compound	space group	theory	remark	energy of mixing from Al5P2As3 and Ga5P2As3 in the Imm2 structure [meV/atom]
monoclinic AlGa4P2As3	Cm	WC	doubtful: it includes the strain energy of another functional's geometry	-3.610
monoclinic Al2Ga3P2As3	Cm	HSE06 hybrid DFT	doubtful: it includes the strain energy of another functional's geometry	0.502
monoclinic Al4GaP2As3	Cm	WC	doubtful: it includes the strain energy of another functional's geometry	-0.55